{"compound": "Zr3TeS5", "space_group": "P31m", "method": "PET-OMAD-S+D3(BJ) (machine-learned potential)", "volume [Å³/atom]": 21.9}
{"compound": "WMo2SiN2", "space_group": "P4mm", "method": "DFT-PBEsol", "volume [Å³/atom]": 11.6}
{"compound": "NaRa2ReO6", "space_group": "Fm-3m, no. 225", "method": "DFT-HSE06", "unit-cell parameter a [Å]": 8.436, "ρ [g cm⁻³]": 8.378, "mean nearest-neighbour distance [Å]": 2.147}
{"compound": "PdPtAu7", "space_group": "P-31m, no. 162", "method": "PET-OMat-S (machine-learned potential)", "volume [Å³/atom]": 17.3}
{"compound": "pyrochlore Bi2Sn2O7", "system": "+2% biaxial strain in the (110) plane", "method": "DFT-r2SCAN", "E_strain [meV atom⁻¹]": 9.241, "mean in-plane stress σ∥ (positive = tensile) [GPa]": 5.587}
{"compound": "Al5Sb3As2", "space_group": "C2", "method": "DFT-PBEsol", "polycrystalline P-wave velocity [km s⁻¹]": 5.045, "polycrystalline transverse sound velocity [km s⁻¹]": 2.822, "θD from the mean sound velocity [K]": 313.3}
{"compound": "Sr2Mg2ZnIn3Si4", "space_group": "Cm, no. 8", "method": "DFT-PBEsol", "remark": "without LO-TO splitting", "highest phonon wavenumber at q = 0 (without LO–TO splitting) [1/cm]": 262}
{"compound": "Si2Se3", "space_group": "P-31m", "system": "on the lattice of Si2Te3", "method": "DFT-HSE06", "computed bandgap [eV]": 0.00}
{"compound": "NaBiAg2Cl6", "space_group": "R3, no. 146", "system": "at 6 GPa", "method": "DFT-r2SCAN", "remark": "doubtful", "directionally averaged hole effective mass (harmonic mean) [m₀]": 5.096}
{"compound": "C26H10F4S4", "space_group": "P2_1/c, no. 14", "system": "at 1 GPa", "method": "r²SCAN+rVV10", "remark": "doubtful", "directionally averaged hole effective mass (harmonic mean) [m₀]": 4.317}
{"compound": "Al2LaSi2", "space_group": "P4/mmm, no. 123", "method": "DFT-r2SCAN", "ρ [g cm⁻³]": 4.289, "mean nearest-neighbour distance [Å]": 2.623, "unit-cell parameter a [Å]": 4.252, "lattice parameter c [Å]": 5.334, "⟨dNN⟩ (Al site, 8-fold coordination) [Å]": 2.802}
{"compound": "CdSc2SnO6", "space_group": "R3, no. 146", "system": "-1% uniaxial strain along [0001]", "method": "DFT-HSE06", "computed bandgap [eV]": 4.27}